Calculations on a Ga atom (bonded to 4 O at 1.84 to 1.87 Å) in a-InGaZnO4 cooled at a rate of 3 × 10¹² K/s (defect-free, melt-quenched sample 2) with r2SCAN with semicore states (remark: such values missed their lab check; a learned potential made the glass) yield a ⁷¹Ga quadrupolar coupling constant C_Q of 11.2 MHz.